First-principles data

With GGA-PBEsol, we obtain for a (001)-oriented Cr2ScTe4 surface (C2/m, monoclinic) (d_slab = 6.1 Å) a DOS within ~0.2 eV of EF of 0.834 states/eV per atom, a spin polarisation of the electronic states near the Fermi level of 8.20 % and a largest atomic spin magnetic moment of 0.895 μ_B. Calculations on the (100) surface of BaRuRhP2 (I-4m2) (5.9 Å film) with GGA-PBEsol yield a DOS within ~0.2 eV of EF of 0.738 states/eV per atom. With r2SCAN+D3(BJ)+SOC, we obtain for a (110)-oriented CuIr2Sc3 surface (P4/mmm, tetragonal) (d_slab = 4.4 Å) (remark: doubtful) a DOS within ~0.2 eV of EF of 0.693 states/eV per atom. Calculations on a (001)-oriented Al2Mo surface (Cmcm, orthorhombic) (d_slab = 7.3 Å) with SCAN+rVV10 yield a DOS within ~0.2 eV of EF of 0.685 states/eV per atom. With GGA-PBEsol, we obtain for the (110) surface of TaRh8 (I4/mmm) (11.4 Å film) a DOS within ~0.2 eV of EF of 1.371 states/eV per atom. With OFR2, we obtain for a (100)-oriented GaHf2In4 surface (P4/mbm, tetragonal) (d_slab = 15.0 Å) a DOS within ~0.2 eV of EF of 0.683 states/eV per atom. Calculations on a sheet of CoO2 (R-3m) (4 layers) with rVV10 yield a DOS within ~0.2 eV of EF of 0.816 states/eV per atom, a spin polarisation of the electronic states near the Fermi level of -69.94 % and a largest atomic spin magnetic moment of 0.711 μ_B. With WC, we obtain for a (001)-oriented bct tin surface (I4/mmm, tetragonal) (d_slab = 16.9 Å) a DOS within ~0.2 eV of EF of 0.490 states/eV per atom.